Crystal & Space group & Case & Theory & Remark & Result \\
\hline
monoclinic tungsten trioxide & P21/c & iridium on the tungsten site (Ir_W) & DD-RSH-CAM & - & shortest Ir–O separation, defect charge -1 1.74 Å; off-center distance of the Ir dopant, charge state -1 0.20 Å; shortest Ir–O separation, defect charge -3 1.93 Å; off-center distance of the Ir dopant, charge state -3 0.20 Å \\
3C-silicon carbide & - & phosphorus on the silicon site next to the hydrogen interstitial (P_Si–H_i), 3C polytype, charge +1, spin 1/2, about C3v symmetry, nucleus: C with 1 H at 1.09 Å and 3 Si at 1.86 Å, 2.82 Å from the atom with the most spin & r²SCAN on HSE06 geometries & this charge is never the stable one & ∫(ρ↑ − ρ↓) dV over the atom's Voronoi cell 0.045 electrons \\
short-circuited Rh(111)/Hf0.5Zr0.5O2(111)/Rh(111) capacitor with the film in the ferroelectric Pca2_1 phase & - & 6 cation planes thick, ordered alloy, fcc Rh strained to fit the film, abrupt single-domain model, polarization counted from cubic fluorite, with 1 O added for each outermost cation at its top interface, polarized toward the top interface & PBEsol with a finer k-mesh on r²SCAN+rVV10 geometries & the same calculation in HSE06 missed its lab check & electron barrier height for polarization directed away from the interface 1.90 eV; n-type Schottky barrier with polarisation pointing towards the interface 2.58 eV; p-type SBH (polarization away from the interface) 2.13 eV; Φp (P pointing toward the interface) 1.46 eV \\
amorphous multicomponent oxide with In, Ga and Zn cations in a mole ratio of 1:4:1 & - & O atom (bonded to 3 Ga at 1.86 to 2.05 Å), defect-free, quenched sample 8 & r²SCAN & such values missed their lab check; a learned potential made the glass & ¹⁷O quadrupole coupling constant (C_Q) 5.12 MHz; electric field gradient asymmetry parameter 0.36 \\
cubic dysprosium oxide & - & cobalt interstitial (Co_i) & r²SCAN with HSE06 band edges & a lower state may be missing; less sure for a partly filled d or f shell; a charge may not be stable; an unsure finite-size correction; the carriers may be the host's own; the host's gap may be too narrow & ε(+3/+4) − Ev 0.28 eV; Ec − ε(+3/+4) 5.17 eV \\
N2O adsorbed on the (111) face of rhodium with an existing adlayer of 1.9 EtCp/nm² & - & 1.57 nm² cell & rev-vdW-DF2 & this method missed its lab check on clean surfaces & adsorption energy E_ads (negative = bound) -0.85 eV \\
wurtzite gallium nitride & - & arsenic on the nitrogen site next to iron on the gallium site (As_N–Fe_Ga), in its lowest form at each charge & r²SCAN & not checked against measurements & ε(0/+1) − Ev 0.95 eV; pressure dependence of the (+1/0) level above EV, d(ET − EV)/dP 9 meV/GPa; pressure coefficient of EC − ε(+1/0) 26 meV/GPa \\
gas-phase reaction TiCpI3 → TiCpI2 + I & - & - & a collision-limit estimate on ωB97M(2)//PBE0-D3(BJ) & not checked against measurements & log10 of the upper-bound first-order rate constant (s⁻¹) in the high-pressure limit at 200 °C -9.1; log10 of the upper-bound first-order rate constant (s⁻¹) in the high-pressure limit at 300 °C -4.5; log10 of the upper-bound first-order rate constant (s⁻¹) in the high-pressure limit at 400 °C -1.3 \\
amorphous multicomponent oxide with In, Ga and Zn cations in a mole ratio of 3:1:2 & - & O atom (bonded to 3 In and 1 Zn; 3.22 Å from the defect) at an O vacancy with one H 2.1 Å away (charge -1; as H on metal; the missing O was bonded to 3 In; the metals nearest to the vacant site are In at 1.8 Å, In at 2.1 Å, In at 2.5 Å, In at 3.7 Å and In at 3.7 Å) & r²SCAN & not checked against measurements; a learned potential made the glass; the structure isn't a minimum in HSE06; it may ionize in a larger cell; metals trap two of the electrons, and in HSE06 such forms are almost never as stable as charge +1; without the cell's charged background, about 0.2 eV higher per unit of positive charge; with the core hole its sign may differ & initial-state chemical shift of the O 1s binding energy from its mean in the defect-free film -0.02 eV; defect-induced initial-state shift in the O 1s binding energy of the same atom 0.07 eV \\
defective α-AlF3(01-12) surface with one AlF3 added as an ad-unit & - & ligand transfer F* + Zn(CH3)2 → CH3* + ZnF(CH3), which hands CH3 to the added Al atom (originally bonded to 5 F), 1.92 nm² cell & r²SCAN+rVV10 & this method missed its lab check on barriers & activation energy Ea, referenced to the adsorbed state 1.44 eV; transition state energy with respect to the separated reactants 0.37 eV; reverse activation energy from the adsorbed products 1.24 eV \\
Si(100)-(2×1), with one NH2 and one H on each dimer, and every NH2 on the same side of the row & - & Xe atom (no bond to the surface) of reacted XeF2 (split into Xe (with no bond to the surface) and 2 × F (on Si)), coverage 0.85 per nm² & r²SCAN+rVV10 & other products may be lower & height h above the top non-H atom of the adsorbate-free slab 2.3 Å \\
the first intermediate in the aqueous cleavage of the Ge-O bond of Ge(OH)3-OGe(OH)3 (a cluster model of GeO2) by HF2⁻ & - & 4 further explicit waters, etchant at 1 mol/L, associative path; at this point: adduct & B3LYP-D4/C-PCM & - & Ge–O_LG distance (LG: leaving group) 1.901 Å; length of the new Ge-F bond 1.879 Å; angle between the newly bound group and the leaving group at the reaction center 176 degrees \\
polar orthorhombic (Pca21) HfO2 with Mg on 3.12% of the cation sites and W on 3.12% of the cation sites & - & stress-free, one quasi-random Hf30MgWO64 cell, uniform polarization reversal through the tetragonal structure & PBEsol & not checked against measurements; the tetragonal structure is no minimum here, so the path may pass by others & polarization reversal barrier 70.0 meV per formula unit; end-point energy difference of the switching path (final minus initial) at fixed dopant arrangement -1.0 meV per formula unit; spontaneous polarization Ps (half the switched charge along c) 53.7 μC cm⁻² \\
SiO2 & P3121 & (01-11) surface, α-quartz structure, 16.7 Å slab, relaxed in the 1×1 cell, cut between atomic planes 0.94 Å apart, with O outermost on both sides, for the O atom 0.93 Å below the outermost atom & r²SCAN & the slab may have begun to change phase, so it may depend on the thickness; the clean faces are a reconstruction, which may need heat to form; may depend on the slab's thickness; the indices depend on the axes' setting, which may be turned 180° about c from the usual one & outward displacement from the ideal bulk position -0.33 Å; in-plane shift Δr∥ from the bulk lattice site 1.01 Å; net Bader charge -1.63 e; shortest O-Si interatomic distance 1.613 Å \\
clean Ru(0001) & - & band of the C-O stretch of O bonded to C and Ru (the higher in wavenumber of 2 such; one mode per cell) at the reacting site after the step Cu(acac)2 → Cu(acac)* + acac*, 1.0 nm² cell & r²SCAN+rVV10 & not checked against measurements; the product may have lower forms & integrated IR absorption intensity per cell, polarised along the surface normal 0.9 km/mol \\
clean Nb(110) & - & ordered monolayer of the thiol C10H5F17S (R-SH → RS* + ½ H2, R = 1H,1H,2H,2H-perfluorodecyl), 2.61 molecules per nm², 1 per cell & BEEF-vdW on rev-vdW-DF2 geometries & this kind of calculation missed its lab check; such changes were mostly too negative & coating-induced work function change -0.83 eV \\
fragmentation of surface-bound Al(CH3CH(CH2)CH3)3Cl into Al(CH3CH(CH2)CH3)2Cl and CH3CH(CH2)CH3 adsorbates on the aluminum-terminated (10-11) face of Ni2Al3 & - & - & RPBE//rev-vdW-DF2 & this method puts whole depositions too far uphill & ΔE_rxn (species adsorbed separately) -0.64 eV \\
gaseous LaEt2(OH) & - & name: diethyl(hydroxo)lanthanum & ωB97M-V//ωB97X-D3(BJ) & - & energy of the optimised, rearranged cation relative to the vertically ionised molecule -1.02 eV \\
interstitial F in amorphous In-Ga-Zn oxide (In:Ga:Zn = 1:3:6) & - & - & r²SCAN & a learned potential made the glass; not checked against measurements; a lower hop is often missed; one hop doesn't show how mobile it is & standard deviation over sites of the lowest single-hop barrier for F migration, charge -1 0.45 eV \\
gas-phase ligand exchange Mo(CH2CHCH2)Cp(CO)2 + TiCl4 → MoCpCl(CO)2 + Ti(CH2CHCH2)Cl3 & - & - & ωB97M-V//ωB97X-D3(BJ) & not checked against measurements & ΔHTS (298 K, singlet, step 1 of 2, vs. separated reactants) 124.5 kJ mol⁻¹ \\
gaseous CrH & - & name: chromium monohydride & binary-encounter-Bethe (BEB) theory on G0W0 levels//ωB97X-D3(BJ) & not checked against measurements & total cross section for ionization by electron impact at 8 eV 0.0418 Å²; total cross section for ionization by electron impact at 10 eV 0.483 Å²; total cross section for ionization by electron impact at 12 eV 1.23 Å²; total cross section for ionization by electron impact at 15 eV 2.20 Å²; total cross section for ionization by electron impact at 20 eV 3.35 Å²; total cross section for ionization by electron impact at 30 eV 4.61 Å² \\
trigonal ditantalum nitride & P-3m1 & - & r²SCAN & not checked against measurements & bulk Sharvin conductance per unit area in the [11-20] direction at room temperature 0.703 ×10¹⁵ S/m² \\
cubic TiRu & Pm-3m & lanthanum on the ruthenium site (La_Ru) & r²SCAN & - & QTAIM atomic charge q(La) 0.06 e; La site moment, m(La) 0 μ_B; Ω_rel 13.0 Å3; shortest La-Ti interatomic distance 2.48 Å; shortest La-Ru interatomic distance 2.98 Å \\
gaseous La(NMe2)2(OH) & - & name: bis(dimethylamido)(hydroxo)lanthanum & ωB97M-V//ωB97X-D3(BJ) & not checked against measurements & vertical ionisation energy (VIE) 7.30 eV; IP_ad 6.56 eV; EA (vertical) 0.06 eV; adiabatic electron affinity Eea 0.25 eV; anion vertical electron detachment energy (VEDE) 0.38 eV \\